Simulation summary

N5Ta4 [I4/m], interstitial hydrogen diffusion, tunneling neglected, fastest direction, almost isotropic, at 1 bar H2, assuming a dilute solution and no compound formation by r2SCAN+rVV10 + harmonic transition-state theory on rescaled r2SCAN geometries and vibrations (remark: not checked against measurements) -> log10 permeability in atoms/(m·s) at 100 °C -24.8, log10 permeability in atoms/(m·s) at 400 °C -5.0, log10 permeability in atoms/(m·s) at 800 °C 4.1
TaC [Fm-3m], Br migration by the interstitial mechanism, at rest Br takes a site of C and pushes that atom out, under 1 bar each of HBr and H2, as if the solution stayed dilute and no compound formed by PBEsol + harmonic transition-state theory on rescaled r2SCAN geometries and vibrations (remark: not checked against measurements; the small cell strains the interstitial, raising its energy; the small cell strains the saddle, raising its energy; a lower path may have been missed) -> log10 permeability in atoms/(m·s) at 100 °C -189.8, log10 permeability in atoms/(m·s) at 400 °C -97.8, log10 permeability in atoms/(m·s) at 800 °C -55.0
AuAl2 (purple plague) [Fm-3m], interstitial boron diffusion, resting configuration: B substitutes for Au and expels it, in 1 bar B2H6 + 1 bar H2, ideal dilute solution without compound formation by RPBE + harmonic transition-state theory on rescaled r2SCAN geometries and vibrations (remark: not checked against measurements; the lowest interstitial has a host atom off its site, which may take a high barrier to reach; the barrier differs much at the rougher settings that chose the path) -> log10 permeability in atoms/(m·s) at 100 °C -14.7, log10 permeability in atoms/(m·s) at 400 °C 4.7, log10 permeability in atoms/(m·s) at 800 °C 13.7
WSi2 (tungsten disilicide) [I4/mmm], interstitial nitrogen diffusion, fastest diffusion direction, in the (001) plane, p(NH3) = p(H2) = 1 bar, assuming a dilute solution and no compound formation by RPBE + harmonic transition-state theory on rescaled r2SCAN geometries and vibrations (remark: not checked against measurements) -> log10 permeability in atoms/(m·s) at 100 °C -38.9, log10 permeability in atoms/(m·s) at 400 °C -11.1, log10 permeability in atoms/(m·s) at 800 °C 1.8
TiSi2 (titanium disilicide) [Cmcm], interstitial helium diffusion, [001] direction (fastest transport), He partial pressure 1 bar, extrapolated from infinite dilution, compounds not considered by r2SCAN+rVV10 + harmonic transition-state theory on rescaled r2SCAN geometries and vibrations (remark: not checked against measurements; the barrier within one plane is at rougher settings; reaching this path from the most stable site may cost more) -> log10 permeability in atoms/(m·s) at 100 °C -51.4, log10 permeability in atoms/(m·s) at 400 °C -21.5, log10 permeability in atoms/(m·s) at 800 °C -7.7
ZrN (zirconium nitride) [Fm-3m], interstitial argon diffusion, Ar_N at rest (N ejected), p(Ar) = 1 bar, infinite dilution, compound formation suppressed by r2SCAN+rVV10 + harmonic transition-state theory on rescaled r2SCAN geometries and vibrations (remark: not checked against measurements; the small cell strains the interstitial, raising its energy; the small cell strains the saddle, raising its energy; one saddle of the network is mostly a move of host atoms, with an assumed prefactor) -> log10 permeability in atoms/(m·s) at 100 °C -177.1, log10 permeability in atoms/(m·s) at 400 °C -91.4, log10 permeability in atoms/(m·s) at 800 °C -51.6
TiN (titanium nitride) [Fm-3m], interstitial phosphorus diffusion, resting configuration: P substitutes for N and expels it, in 1 bar PH3 + 1 bar H2, ideal dilute solution without compound formation by r2SCAN+rVV10 + harmonic transition-state theory on rescaled r2SCAN geometries and vibrations (remark: not checked against measurements; the small cell strains the interstitial, raising its energy; the small cell strains the saddle, raising its energy; a lower path may have been missed) -> log10 permeability in atoms/(m·s) at 100 °C -113.4, log10 permeability in atoms/(m·s) at 400 °C -52.4, log10 permeability in atoms/(m·s) at 800 °C -24.0
Ti2CN [I41/amd], F migration by the interstitial mechanism, at rest F takes a site of N and pushes that atom out, in the fastest direction, along [001], under 1 bar of F2, as if the solution stayed dilute and no compound formed by r2SCAN+rVV10 + harmonic transition-state theory on rescaled r2SCAN geometries and vibrations (remark: not checked against measurements; the lowest interstitial has a host atom off its site, which may take a high barrier to reach; in the undisturbed crystal it would dissolve less, bind to vacancies much more strongly and perhaps move faster; reaching this path from the most stable site may cost more) -> log10 permeability in atoms/(m·s) at 100 °C -25.5, log10 permeability in atoms/(m·s) at 400 °C -6.2, log10 permeability in atoms/(m·s) at 800 °C 2.8
TiC (titanium carbide) [Fm-3m], interstitial chlorine diffusion, resting configuration: Cl substitutes for C and expels it, in 1 bar HCl + 1 bar H2, ideal dilute solution without compound formation by RPBE + harmonic transition-state theory on rescaled r2SCAN geometries and vibrations (remark: not checked against measurements; the lowest interstitial has a host atom off its site, which may take a high barrier to reach; the small cell strains the saddle, raising its energy; a lower path may have been missed) -> log10 permeability in atoms/(m·s) at 100 °C -115.7, log10 permeability in atoms/(m·s) at 400 °C -55.9, log10 permeability in atoms/(m·s) at 800 °C -28.1
IrO2 (iridium oxide) [P4_2/mnm], interstitial chlorine diffusion, Cl on the O site with that atom kicked out in the ground state, along the fastest diffusion direction, [001], HCl and H2 at 1 bar each, assuming a dilute solution and no compound formation by PBEsol + harmonic transition-state theory on rescaled r2SCAN geometries and vibrations (remark: not checked against measurements; one saddle of the network is mostly a move of host atoms, with an assumed prefactor; an unconverged hop may be higher; a lower path may have been missed; reaching this path from the most stable site may cost more) -> log10 permeability in atoms/(m·s) at 100 °C -79.0, log10 permeability in atoms/(m·s) at 400 °C -36.3, log10 permeability in atoms/(m·s) at 800 °C -16.4
Ru2Al3 [I4/mmm], B migration by the interstitial mechanism, in the fastest direction, within the (001) plane, under 1 bar each of B2H6 and H2, as if the solution stayed dilute and no compound formed by r2SCAN + harmonic transition-state theory (remark: not checked against measurements; beyond the dilute limit, so only a formal value) -> log10 permeability in atoms/(m·s) at 800 °C 14.5
Ta (tantalum) [Im-3m], interstitial sulfur diffusion, at 1 bar S2, assuming a dilute solution and no compound formation by RPBE + harmonic transition-state theory on rescaled r2SCAN geometries and vibrations (remark: not checked against measurements) -> log10 permeability in atoms/(m·s) at 800 °C 14.1
Ti5Si3 (pentatitanium trisilicide) [P6_3/mcm], interstitial sulfur diffusion, along the fastest direction [001], p(S2) = 1 bar, assuming a dilute solution and no compound formation by r2SCAN+rVV10 + harmonic transition-state theory on rescaled r2SCAN geometries and vibrations (remark: not checked against measurements; a lower path may have been missed; beyond the dilute limit, so only a formal value) -> log10 permeability in atoms/(m·s) at 100 °C 23.4, log10 permeability in atoms/(m·s) at 400 °C 20.3, log10 permeability in atoms/(m·s) at 800 °C 19.0
Al3Sc (scandium trialuminide) [Pm-3m], interstitial phosphorus diffusion, at 1 bar P2, assuming a dilute solution and no compound formation by r2SCAN+rVV10 + harmonic transition-state theory on rescaled r2SCAN geometries and vibrations (remark: not checked against measurements) -> log10 permeability in atoms/(m·s) at 400 °C -2.0
Al3Ni2 [P-3m1], interstitial helium diffusion, fastest in-plane direction within (001), 1 bar He, dilute limit, no compound formation by r2SCAN + harmonic transition-state theory (remark: not checked against measurements) -> log10 permeability in atoms/(m·s) at 100 °C -39.2, log10 permeability in atoms/(m·s) at 400 °C -14.2, log10 permeability in atoms/(m·s) at 800 °C -2.6
PtAl2 [Fm-3m], I migration by the interstitial mechanism, at rest I takes a site of Pt and pushes that atom out, under 1 bar of I2, as if the solution stayed dilute and no compound formed by RPBE + harmonic transition-state theory on rescaled r2SCAN geometries and vibrations (remark: not checked against measurements; the lowest interstitial has a host atom off its site, which may take a high barrier to reach; in the undisturbed crystal it would dissolve less, bind to vacancies much more strongly and perhaps move faster) -> log10 permeability in atoms/(m·s) at 100 °C -46.1, log10 permeability in atoms/(m·s) at 400 °C -17.3, log10 permeability in atoms/(m·s) at 800 °C -4.0
HfN (hafnium nitride) [Fm-3m], interstitial bromine diffusion, resting configuration: Br substitutes for N and expels it, in 1 bar HBr + 1 bar H2, ideal dilute solution without compound formation by RPBE + harmonic transition-state theory on rescaled r2SCAN geometries and vibrations (remark: not checked against measurements; the small cell strains the interstitial, raising its energy; the small cell strains the saddle, raising its energy) -> log10 permeability in atoms/(m·s) at 100 °C -156.0, log10 permeability in atoms/(m·s) at 400 °C -79.1, log10 permeability in atoms/(m·s) at 800 °C -43.3
Ta2N [P-31m], S migration by the interstitial mechanism, at rest S takes a site of N and pushes that atom out, in the fastest direction, within the (001) plane, under 1 bar each of H2S and H2, as if the solution stayed dilute and no compound formed by RPBE + harmonic transition-state theory on rescaled r2SCAN geometries and vibrations (remark: not checked against measurements; the lowest interstitial has a host atom off its site, which may take a high barrier to reach; in the undisturbed crystal it would dissolve less, bind to vacancies more strongly and perhaps move faster; one saddle of the network is mostly a move of host atoms, with an assumed prefactor; reaching this path from the most stable site may cost more) -> log10 permeability in atoms/(m·s) at 100 °C -47.1, log10 permeability in atoms/(m·s) at 400 °C -17.5, log10 permeability in atoms/(m·s) at 800 °C -3.6
NiSi (nickel monosilicide) [Pnma], interstitial iodine diffusion, in its stable configuration I displaces Si and occupies its site, along [010], where diffusion is fastest, I2 pressure of 1 bar, dilute limit assumed, compound formation neglected by r2SCAN+rVV10 + harmonic transition-state theory on rescaled r2SCAN geometries and vibrations (remark: not checked against measurements; the lowest interstitial has a host atom off its site, which may take a high barrier to reach; the small cell strains the interstitial, raising its energy; the small cell strains the saddle, raising its energy; one saddle of the network is mostly a move of host atoms, with an assumed prefactor) -> log10 permeability in atoms/(m·s) at 100 °C -104.1, log10 permeability in atoms/(m·s) at 400 °C -50.0, log10 permeability in atoms/(m·s) at 800 °C -24.9
ZrSi2 (zirconium disilicide) [Cmcm], interstitial fluorine diffusion, along the fastest direction [100], p(F2) = 1 bar, assuming a dilute solution and no compound formation by RPBE + harmonic transition-state theory on rescaled r2SCAN geometries and vibrations (remark: not checked against measurements) -> log10 permeability in atoms/(m·s) at 400 °C 16.6, log10 permeability in atoms/(m·s) at 800 °C 17.3
TiTaN2 [I41/amd], O migration by the interstitial mechanism, on the way O takes a site of N and pushes that atom out, in the fastest direction, along [001], under 1 bar each of H2O and H2, as if the solution stayed dilute and no compound formed by RPBE + harmonic transition-state theory on rescaled r2SCAN geometries and vibrations (remark: not checked against measurements; the real crystal is probably full of vacancies, unlike this ideal one; one saddle of the network is mostly a move of host atoms, with an assumed prefactor) -> log10 permeability in atoms/(m·s) at 100 °C -44.8, log10 permeability in atoms/(m·s) at 400 °C -15.9, log10 permeability in atoms/(m·s) at 800 °C -2.4
VSi2 (vanadium disilicide) [P6_222], interstitial nitrogen diffusion, fastest diffusion direction, in the (001) plane, p(NH3) = p(H2) = 1 bar, assuming a dilute solution and no compound formation by RPBE + harmonic transition-state theory on rescaled r2SCAN geometries and vibrations (remark: not checked against measurements) -> log10 permeability in atoms/(m·s) at 100 °C -20.3, log10 permeability in atoms/(m·s) at 400 °C -1.0, log10 permeability in atoms/(m·s) at 800 °C 8.2
NbSi2 (niobium disilicide) [P6_222], interstitial phosphorus diffusion, kick-out path with P replacing lattice Si, fastest axis [001], P2 pressure of 1 bar, dilute limit, compound formation neglected by PBEsol + harmonic transition-state theory on rescaled r2SCAN geometries and vibrations (remark: not checked against measurements; one saddle of the network is mostly a move of host atoms, with an assumed prefactor) -> log10 permeability in atoms/(m·s) at 100 °C -16.7, log10 permeability in atoms/(m·s) at 400 °C -1.7, log10 permeability in atoms/(m·s) at 800 °C 5.4
MoN [Pnma], F migration by the interstitial mechanism, in the fastest direction, along [010], under 1 bar of F2, as if the solution stayed dilute and no compound formed by PBEsol + harmonic transition-state theory on rescaled r2SCAN geometries and vibrations (remark: not checked against measurements; the defect's cell may have distorted, which slightly raises its energy; the small cell strains the saddle, raising its energy) -> log10 permeability in atoms/(m·s) at 100 °C -38.1, log10 permeability in atoms/(m·s) at 400 °C -13.3, log10 permeability in atoms/(m·s) at 800 °C -1.8
TaN (tantalum nitride) [P-62m], interstitial phosphorus diffusion, in its stable configuration P displaces N and occupies its site, along [001], where diffusion is fastest, P2 pressure of 1 bar, dilute limit assumed, compound formation neglected by r2SCAN + harmonic transition-state theory (remark: not checked against measurements; the small cell strains the interstitial, raising its energy; the small cell strains the saddle, raising its energy; one saddle of the network is mostly a move of host atoms, with an assumed prefactor; a lower path may have been missed) -> log10 permeability in atoms/(m·s) at 100 °C -100.0, log10 permeability in atoms/(m·s) at 400 °C -48.0, log10 permeability in atoms/(m·s) at 800 °C -23.8
RuTi [Pm-3m], interstitial nitrogen diffusion, NH3 and H2 partial pressures of 1 bar each, dilute-solution approximation, compound formation neglected by r2SCAN+rVV10 + harmonic transition-state theory on rescaled r2SCAN geometries and vibrations (remark: not checked against measurements) -> log10 permeability in atoms/(m·s) at 100 °C -8.7
AlNTi2 [P6_3/mmc], interstitial oxygen diffusion, direction of highest diffusivity, in the (001) plane, exposed to O2 at 1 bar, treated as a dilute solid solution with no compound precipitation by r2SCAN+rVV10 + harmonic transition-state theory on rescaled r2SCAN geometries and vibrations (remark: not checked against measurements; one saddle of the network is mostly a move of host atoms, with an assumed prefactor; beyond the dilute limit, so only a formal value) -> log10 permeability in atoms/(m·s) at 100 °C 47.0, log10 permeability in atoms/(m·s) at 400 °C 34.0, log10 permeability in atoms/(m·s) at 800 °C 28.1
N3Nb4 [I4/mmm], interstitial boron diffusion, B displacing N from its site, fast in-plane direction in (001), B2H6 and H2 each at 1 bar, dilute, no compound formed by RPBE + harmonic transition-state theory on rescaled r2SCAN geometries and vibrations (remark: not checked against measurements; a lower path may have been missed; beyond the dilute limit, so only a formal value) -> log10 permeability in atoms/(m·s) at 100 °C -19.2, log10 permeability in atoms/(m·s) at 400 °C 1.8, log10 permeability in atoms/(m·s) at 800 °C 11.7
RhSi (rhodium silicide) [Pnma], interstitial chlorine diffusion, Cl on the Si site with that atom kicked out in the ground state, along the fastest diffusion direction, [010], HCl and H2 at 1 bar each, assuming a dilute solution and no compound formation by r2SCAN+rVV10 + harmonic transition-state theory on rescaled r2SCAN geometries and vibrations (remark: not checked against measurements; the small cell strains the saddle, raising its energy; one hop wasn't confirmed by a DFT saddle, so a barrier may be higher) -> log10 permeability in atoms/(m·s) at 100 °C -78.5, log10 permeability in atoms/(m·s) at 400 °C -35.8, log10 permeability in atoms/(m·s) at 800 °C -16.0
W2C (ditungsten carbide) [P-31m], interstitial chlorine diffusion, direction of highest diffusivity, in the (001) plane, exposed to Cl2 at 1 bar, treated as a dilute solid solution with no compound precipitation by r2SCAN+rVV10 + harmonic transition-state theory on rescaled r2SCAN geometries and vibrations (remark: not checked against measurements; reaching this path from the most stable site may cost more) -> log10 permeability in atoms/(m·s) at 100 °C -69.4, log10 permeability in atoms/(m·s) at 400 °C -30.9, log10 permeability in atoms/(m·s) at 800 °C -13.0
WN (tungsten mononitride) [Pm-3m], interstitial bromine diffusion, ground state Br on a N site with the N atom pushed out, 1 bar Br2, dilute limit, no compound formation by r2SCAN + harmonic transition-state theory (remark: not checked against measurements; the lowest interstitial has a host atom off its site, which may take a high barrier to reach; in the undisturbed crystal it would dissolve less, bind to vacancies much more strongly and perhaps move faster; the small cell strains the interstitial, raising its energy; one saddle of the network is mostly a move of host atoms, with an assumed prefactor; a lower path may have been missed) -> log10 permeability in atoms/(m·s) at 100 °C -125.0, log10 permeability in atoms/(m·s) at 400 °C -61.9, log10 permeability in atoms/(m·s) at 800 °C -32.6
NiAl (nickel monoaluminide) [Pm-3m], interstitial iodine diffusion, resting configuration: I substitutes for Al and expels it, in 1 bar HI + 1 bar H2, ideal dilute solution without compound formation by PBEsol + harmonic transition-state theory on rescaled r2SCAN geometries and vibrations (remark: not checked against measurements; the lowest interstitial has a host atom off its site, which may take a high barrier to reach; the small cell strains the interstitial, raising its energy; the small cell strains the saddle, raising its energy; one saddle of the network is mostly a move of host atoms, with an assumed prefactor; reaching this path from the most stable site may cost more) -> log10 permeability in atoms/(m·s) at 100 °C -112.2, log10 permeability in atoms/(m·s) at 400 °C -54.5, log10 permeability in atoms/(m·s) at 800 °C -27.8